PBEsol ΔSCF on r²SCAN+rVV10 geometries run on dehydrated a-SiO2 (strained, exposed Si sites, 1.4 free OH nm⁻²), C atom (bonded to H and 2 N; C-N 1.33 Å) of intact adsorbed 1,2,4-triazole, coverage 0.69 per nm² (remark: its lab check passed, but had no case like this; one small patch, and a learned potential made the glass; the surface is metastable, as it has a lower form; less sure, as electrons probably drifted into a level that the hole pulls down) finished: core-level C 1s binding energy (from the vacuum level of the adsorbate-free surface, calibrated to one measured line) = 294.21 eV